First-principles data

[the study of doping limits (r²SCAN+rVV10, against HSE06's band edges)] Cu3PS4 in I-42m: p-type doping limit relative to the valence band maximum = -1.04 eV, n-type Fermi-level pinning position below the conduction band edge = 0.49 eV